{"formula": "SiHCH3* dissociation to CH3* + SiH* on Si-terminated MoSi2(112) (tetragonal phase)", "xc": "optB88-vdW//rev-vdW-DF2", "remark": "not checked against measurements; the surface itself rearranges", "reaction energy relative to isolated adsorbed species, without coadsorbate interactions [eV]": -0.17}
{"formula": "clean Ru(0001)", "case": "reaction SiMe3(OMe) → SiMe3* + OMe* (SiMe3(OMe) = methoxytrimethylsilane), 1.01 nm² periodic slab model", "xc": "RPBE//r2SCAN+rVV10", "remark": "not checked against measurements", "annealed-surface reaction energy, separated reactants to adsorbed products [eV]": 0.77}
{"formula": "Co(0001) with a terrace Cl coverage of 4.8 nm⁻²", "case": "etch step *CoCl2 + *Cl → CoCl3(g) (the Co is an adatom, and takes Cl from the terrace), in-plane supercell area: 0.84 nm2", "xc": "RPBE//r2SCAN+rVV10", "remark": "not checked against measurements; the open-shell product is less sure", "reaction energy including product desorption [eV]": 1.96, "desorption energy (E_des) of the gas-phase product [eV]": 1.86}
{"formula": "amorphous HfO2 with 6.7 OH per 100 Å² of surface", "case": "reaction O-H* + Ru(tmm)(CO)3 → O-Ru(CO)3(tmm·H)* (Ru(tmm)(CO)3 = tricarbonyl(trimethylenemethane)ruthenium), 1.19 nm² periodic slab model", "xc": "rev-vdW-DF2//r2SCAN+rVV10", "remark": "not checked against measurements; one patch of a glass that a learned potential made", "ΔE, separated reactants → adsorbed products [eV]": -0.38}
{"formula": "amorphous Al2O3 with 7.2 OH per 100 Å² of surface", "case": "reaction O-[C3H9Si]* + MoCp2H2 → O-MoH(C5H5)2* + [C3H9Si]H (MoCp2H2 = bis(cyclopentadienyl)dihydridomolybdenum) at a full inhibitor layer of (dimethylamino)trimethylsilane (bound by SiMe3(NMe2) + H* → SiC3H9* + C2H7N; 2.7 per nm²), less one molecule per cell,, 1.11 nm² periodic slab model", "xc": "r2SCAN+rVV10", "remark": "not checked against measurements; one patch of a glass that a learned potential made; the slab has a lower form", "ΔE, separated reactants → adsorbed products [eV]": 1.54, "E(separated products) − E(separated reactants) [eV]": 1.47}
{"formula": "Si0.5Ge0.5(100)-(2×1) with its dimer atoms each bearing one Cl", "case": "etch step (*Ge)(*Si)SiCl2 + H(g) → (*Ge)SiHCl2 + *Si• (H• breaking the Si-Si back bond; once the site has reacted with 1 Cl2), in-plane supercell area: 1.22 nm2", "xc": "r2SCAN+rVV10", "remark": "not checked against measurements; includes the strain of a crowded layer; one random arrangement of the alloy", "E_rxn at the lowest-energy site found, separated reactants → product [eV]": -2.15}
{"formula": "clean Si(001)-2x1, rebonded SB-stepped", "case": "reaction GeH2(g) → GeH2* (addition to dangling bonds; the Ge atom bridges the two sites) at the two atoms of the upper terrace's last dimer (bare Si and bare Si), 4.73 nm² simulation cell", "xc": "RPBE//r2SCAN+rVV10", "remark": "not checked against measurements; other bonds change too; the product isn't quite the equation's; the steps were kept buckled, though a level form with spins is lower in some methods", "reaction energy from separated reactants to product [eV]": -2.24}
{"formula": "amorphous TiO2 with 4.1 OH per nm²", "case": "reaction O-[C6H11]* + Ru(EtCp)2 → O-Ru(EtCp)* + [C6H11]EtCp (Ru(EtCp)2 = bis(ethylcyclopentadienyl)ruthenium) at a full inhibitor layer of 3-hexyne (bound by hexyne + H* → C6H11*; 2.7 per nm²), less one molecule per cell,, 1.46 nm² cell", "xc": "r2SCAN+rVV10", "remark": "not checked against measurements; one patch of a glass that a learned potential made", "ΔE, separated reactants → adsorbed products [eV]": 0.41, "E(separated products) − E(separated reactants) [eV]": 1.81}
{"formula": "cyclo[CH(SiCl3)CHCHCHCH]* → cyclo[CH(SiCl2)CHCHCHCH]* + Cl* on Si-terminated C54-TiSi2(111)", "xc": "rev-vdW-DF2", "remark": "not checked against measurements", "reaction energy relative to isolated adsorbed species, without coadsorbate interactions [eV]": -0.45}
{"formula": "reaction Cu(cod)* → Cu(cyclo[CCH2CH2CHCHCH2CH2CH])* + H* on Al-terminated θ-CuAl2(001)", "case": "cod: 1,5-cyclooctadiene", "xc": "r2SCAN+rVV10//rev-vdW-DF2", "remark": "this method puts whole depositions too far uphill; the surface itself rearranges", "reaction energy relative to isolated adsorbed species, without coadsorbate interactions [eV]": 0.52}
{"formula": "bond scission of adsorbed CH2NHC that gives CHNHC* and H* on nickel (111)", "xc": "r2SCAN+rVV10//rev-vdW-DF2", "remark": "not checked against measurements", "reaction energy relative to isolated adsorbed species, without coadsorbate interactions [eV]": 0.16}
{"formula": "conversion of the ring species cyclo[CCHCH(O)CHCHCH]* to cyclo[CCCH(O)CHCHCH]* with release of H* onto Rh(211)", "xc": "rev-vdW-DF2", "remark": "not checked against measurements", "reaction energy relative to isolated adsorbed species, without coadsorbate interactions [eV]": -0.42}
{"formula": "amorphous SiO2 with 4.1 OH per 100 Å² of surface", "case": "reaction OH* + tBuCOOH → O2CtBu* + H2O (tBuCOOH = pivalic acid), 1.45 nm² periodic slab model", "xc": "optB88-vdW//r2SCAN+rVV10", "remark": "not checked against measurements; one patch of a glass that a learned potential made; the slab has a lower form", "ΔE, separated reactants → adsorbed products [eV]": -0.58, "E(separated products) − E(separated reactants) [eV]": -0.25, "product desorption energy [eV]": 0.33}
{"formula": "reaction Ir(C2H4)2(Cp)* + H* → Ir(C2H4)2* + CpH* on Ir(111)", "xc": "RPBE//rev-vdW-DF2", "remark": "this method puts whole depositions too far uphill", "reaction energy relative to isolated adsorbed species, without coadsorbate interactions [eV]": -1.52}
{"formula": "*Mo(NH3)F → *MoF + *NH3 on β-Mo2N(001) (Mo/N-terminated)", "xc": "r2SCAN+rVV10//rev-vdW-DF2", "remark": "this method puts whole depositions too far uphill; the program warned about an electronic state", "reaction energy relative to isolated adsorbed species, without coadsorbate interactions [eV]": -0.26}
{"formula": "CH2OH* → CHOH* + H* step on the Si-terminated PtSi(011) slab (axes b < a < c)", "xc": "RPBE//rev-vdW-DF2", "remark": "not checked against measurements", "reaction energy relative to isolated adsorbed species, without coadsorbate interactions [eV]": 0.46}
{"formula": "amorphous WO3 with 4.1 OH per nm² (a model of tungsten's native oxide)", "case": "reaction Ru(EtCp)(NC4H4) → RuC11H13N(H)* (in which the surface's O-H bond parts, with what it took from the surface in brackets; Ru(EtCp)(NC4H4) = (ethylcyclopentadienyl)(pyrrolyl)ruthenium), 1.46 nm² cell", "xc": "r2SCAN+rVV10", "remark": "not checked against measurements; one patch of a glass that a learned potential made", "ΔE, separated reactants → adsorbed products [eV]": -1.55}
{"formula": "m-ZrO2(-111) hydroxylated with 4.5 bridging OH nm⁻²", "case": "reaction O-H* + Ru(dmpd)2 → O-Ru(dmpd)* + Hdmpd (Ru(dmpd)2 = bis(2,4-dimethylpentadienyl)ruthenium), 1.33 nm² periodic slab model", "xc": "HSE06-D3(BJ)//r2SCAN+rVV10", "remark": "not checked against measurements", "ΔE, separated reactants → adsorbed products [eV]": -0.67, "E(separated products) − E(separated reactants) [eV]": 0.67, "E(separated products) − E(separated reactants), with the surface annealed [eV]": -0.08, "product desorption energy [eV]": 1.34}
{"formula": "CH3C(CH2)CH2_ads → TMM_ads + H_ads on the (111) face of Mo", "case": "tmm: trimethylenemethane", "xc": "r2SCAN+rVV10//rev-vdW-DF2", "remark": "not checked against measurements", "reaction energy relative to isolated adsorbed species, without coadsorbate interactions [eV]": -0.50}
{"formula": "CHCHCCO* dissociation into C2H2* and CCO* on Cu(111)", "xc": "r2SCAN+rVV10//rev-vdW-DF2", "remark": "not checked against measurements", "reaction energy relative to isolated adsorbed species, without coadsorbate interactions [eV]": 0.02}
{"formula": "elementary step TiBr4* + AlH2* → AlH2Br* + TiBr3* on the Al-terminated (110) surface of γ-TiAl", "xc": "optB88-vdW//rev-vdW-DF2", "remark": "this method puts whole depositions too far uphill; a bond is so stretched that an adsorbate may be little more than its pieces", "reaction energy relative to isolated adsorbed species, without coadsorbate interactions [eV]": -0.13}
{"formula": "amorphous MgAl2O4 network", "case": "reaction Al-O + H2O → Al-OH + H-O of one molecule with one Al-O bond, mean from a sample of 3 typical bonds", "xc": "PBE0-D3(BJ) on r2SCAN+rVV10 geometries", "remark": "the same calculation in r2SCAN+rVV10 missed its lab check on reaction energies; a learned potential made the glass; the search is unsure in glasses with a metal; many such bonds gave no path; at some sites the attacked bond doesn't fully break; at some sites it includes a lasting rearrangement of the glass", "overall reaction energy from the free gas molecule and guest-free glass to the product (negative if downhill) [eV]": 0.30}
{"formula": "Al(CH3CH(CH2)CH3)Cl* → AlCl* + CH3CH(CH2)CH3* on the Al/Ir-terminated IrAl(110) surface", "xc": "optB88-vdW//rev-vdW-DF2", "remark": "this method puts whole depositions too far uphill", "reaction energy relative to isolated adsorbed species, without coadsorbate interactions [eV]": -0.10}
{"formula": "bare Ge(001)-2×1 surface", "case": "reaction Ga (second layer) + Ge (top layer) → Ga (top layer) + Ge (second layer) (direct exchange between the top two layers; the two bonded atoms swap places directly, with no adatom or vacancy to help), 2.56 nm² simulation cell", "xc": "r2SCAN+rVV10", "remark": "not checked against measurements", "reaction energy (ΔE_rxn) [eV]": -0.26, "reaction energy to the product, at the best site found [eV]": -0.42}
{"formula": "loss of one H atom from adsorbed SiHF to the Co/Si-terminated CoSi(100) surface, leaving SiF* and H*", "xc": "rev-vdW-DF2", "remark": "not checked against measurements", "reaction energy relative to isolated adsorbed species, without coadsorbate interactions [eV]": 0.19}
{"formula": "Al(C2H5)2Br* → Al(C2H5)2* + Br* on the Al-terminated Al3Ta(110) surface", "xc": "RPBE//rev-vdW-DF2", "remark": "this method puts whole depositions too far uphill", "reaction energy relative to isolated adsorbed species, without coadsorbate interactions [eV]": 0.17}
{"formula": "*SiClN(C(CH3)(NCH3))(CH3) → *Me-amd + *SiCl on NiSi(111) (Ni/Si-term.)", "case": "Me-amd: N,N'-dimethylacetamidinate", "xc": "r2SCAN+rVV10//rev-vdW-DF2", "remark": "not checked against measurements", "reaction energy relative to isolated adsorbed species, without coadsorbate interactions [eV]": -1.00}
{"formula": "scission of surface-bound Sc(C2H4)Br2 into surface-bound ScBr2 and C2H4 on the Al/Sc termination of Al3Sc(111)", "xc": "r2SCAN+rVV10//rev-vdW-DF2", "remark": "this method puts whole depositions too far uphill", "reaction energy relative to isolated adsorbed species, without coadsorbate interactions [eV]": -0.03}
{"formula": "bare TiN(100)", "case": "reaction C4H12NSi* + H2O → C4H13NOSi + H* at a full inhibitor layer of bis(dimethylamino)dimethylsilane (bound by SiMe2(NMe2)2 → SiC4H12N* + C2H6N*; 1.1 per nm²), 1.78 nm² cell", "xc": "rev-vdW-DF2//r2SCAN+rVV10", "remark": "r2SCAN+rVV10 missed its lab check on layers' densities and losses", "E(separated products) − E(separated reactants) [eV]": 0.92}
{"formula": "SiBrCl* → SiBr* + Cl* on the Si-terminated TaSi2(10-12) surface", "xc": "RPBE//rev-vdW-DF2", "remark": "not checked against measurements", "reaction energy relative to isolated adsorbed species, without coadsorbate interactions [eV]": -0.56}
{"formula": "H loss from Ta(NH3)I3* to give Ta(NH2)I3* and H* on the N-terminated (10-11) facet of epsilon-TaN", "xc": "RPBE//rev-vdW-DF2", "remark": "this method puts whole depositions too far uphill", "reaction energy relative to isolated adsorbed species, without coadsorbate interactions [eV]": -1.06}
{"formula": "Nb(110) with a terrace F coverage of 7.3 nm⁻²", "case": "etch step *NbF4 + *F → NbF5(g) (the Nb is an adatom, and takes F from the terrace), in-plane supercell area: 1.23 nm2", "xc": "r2SCAN+rVV10", "remark": "not checked against measurements", "reaction energy including product desorption [eV]": 3.80, "surface reaction energy before product desorption [eV]": 0.63, "desorption energy (E_des) of the gas-phase product [eV]": 3.17, "energy change to the adsorbed product in its lowest-energy binding mode found [eV]": 0.55, "E_des of the product from its lowest-energy adsorbed state found [eV]": 3.25}